Simulation summary

orthorhombic MoN₂Ti (Pmmn, No. 59) | DFT (r2SCAN) | cutoff MFP giving half of the total lattice thermal conductivity at 300 K by the BTE with the r2SCAN meta-GGA 104.7 nm | Γ_4ph/Γ_total of heat-carrying phonons at 300 K (r2SCAN, BTE) 1.9 %